DFT results

## Ti2SiPTe2 (P-4m2)
r2SCAN-L results
remark: doubtful: it includes the strain energy of another functional's geometry
enthalpy of formation: -0.7 eV atom⁻¹

## AsGeV<sub>6</sub> (Pm-3)
DFT (PBEsol) results
enthalpy of formation: -0.5 eV atom⁻¹

## Li2PbSSe2 (Cmc21)
PBEsol+D3 results
enthalpy of formation: -0.7 eV atom⁻¹

## Ge<sub>2</sub>MgO<sub>5</sub> (Cmcm)
r2SCAN meta-GGA results
enthalpy of formation: -2.1 eV atom⁻¹

## MoSi<sub>2</sub>Ta<sub>2</sub>Zr (Fmm2)
r2SCAN meta-GGA results
enthalpy of formation: -0.6 eV atom⁻¹

## CaGeNi<sub>4</sub>P<sub>2</sub> (P4/mmm)
MS-B86bl results
enthalpy of formation: -0.6 eV atom⁻¹

## VMoSi2Ge2 (Cm)
r2SCAN meta-GGA results
enthalpy of formation: -0.2 eV atom⁻¹

## NbRuNiCu (Pmmm)
SCAN results
enthalpy of formation: -0.2 eV atom⁻¹

## Au<sub>9</sub>CdIn<sub>2</sub> (P-3m1)
HSE06 hybrid DFT results
enthalpy of formation: -0.1 eV atom⁻¹

## LaNi3Cu2 (P6/mmm)
optB88-vdW results
remark: doubtful: it includes the strain energy of another functional's geometry
enthalpy of formation: -0.3 eV atom⁻¹
measured: formation enthalpy = -128.3 kJ/mol, or -0.2216 eV/atom (298 K)

## Rb2K3AgO2Te (Pmm2)
DFT (PBEsol) results
enthalpy of formation: -1.0 eV atom⁻¹

## Al<sub>4</sub>IrNi<sub>2</sub>Ru (Pmm2)
MS-B86bl results
enthalpy of formation: -0.8 eV atom⁻¹

## AgAu<sub>2</sub>La (I4/mmm)
vdW-DF-C09 results
enthalpy of formation: -0.5 eV atom⁻¹

## Cd<sub>2</sub>MgPbSe<sub>6</sub>Zn<sub>2</sub> (Cm)
r2SCAN meta-GGA results
enthalpy of formation: -0.8 eV atom⁻¹

## ZrNbSi2Sb2 (P4mm)
PET-OMat-S (machine-learned potential) results
enthalpy of formation: -0.5 eV atom⁻¹

## Ag<sub>2</sub>GePbSr (Imm2)
HSE06 hybrid DFT results
enthalpy of formation: -0.3 eV atom⁻¹

## Be<sub>2</sub>SSe<sub>4</sub>Zn<sub>3</sub> (R3m)
OFR2 results
enthalpy of formation: -0.8 eV atom⁻¹

## RuSi<sub>2</sub> (I4/mcm)
OFR2 results
enthalpy of formation: -0.3 eV atom⁻¹
measured: RuSi2 (phase not stated): formation enthalpy = -16 kcal/mol (298 K)

## ordered SrMg<sub>0.5</sub>Zn<sub>0.5</sub> (P4mm)
HSE06 hybrid DFT results
enthalpy of formation: 0.0 eV atom⁻¹

## InNbRu<sub>2</sub> (Fm-3m)
optB88-vdW results
remark: doubtful: it includes the strain energy of another functional's geometry
enthalpy of formation: -0.2 eV atom⁻¹

## AuCoMnPt (Pmmm)
OFR2 results
remark: not the ground state; doubtful: it includes the strain energy of another functional's geometry
enthalpy of formation: -0.1 eV atom⁻¹

## CdCsNaS<sub>2</sub> (I-4m2)
TPSS results
enthalpy of formation: -1.0 eV atom⁻¹

## Au<sub>2</sub>HfSr (P4/mmm)
r2SCAN meta-GGA results
enthalpy of formation: -0.6 eV atom⁻¹

## Sc2RuFe (P4/mmm)
RPA@PBEsol results
remark: doubtful: it includes the strain energy of another functional's geometry
enthalpy of formation: -0.3 eV atom⁻¹

## AsB<sub>4</sub>P<sub>2</sub>Sb (P-4m2)
DFT (PBEsol) results
enthalpy of formation: -0.1 eV atom⁻¹

## AsIn<sub>6</sub>P<sub>2</sub>Sb<sub>3</sub> (C2/m)
PET-OMAD-S (machine-learned potential) results
enthalpy of formation: 0.0 eV atom⁻¹

## HS<sub>2</sub>Sb (C2/m)
BEEF-vdW results
enthalpy of formation: -0.2 eV atom⁻¹

## Al<sub>3</sub>LaPd<sub>4</sub> (R-3m)
HSE06 hybrid DFT results
enthalpy of formation: -1.0 eV atom⁻¹

## MgY2SiO6 (R-3)
DFT (PBEsol) results
enthalpy of formation: -3.2 eV atom⁻¹

## Hf2IrAl3 (R-3m)
DFT-LDA results
enthalpy of formation: -0.7 eV atom⁻¹

## MgO<sub>3</sub>Zn<sub>2</sub> (P-3m1)
HSE06 hybrid DFT results
enthalpy of formation: -1.9 eV atom⁻¹

## IrRu<sub>3</sub>Sr<sub>8</sub> (Pm-3m)
r2SCAN meta-GGA results
enthalpy of formation: 0.4 eV atom⁻¹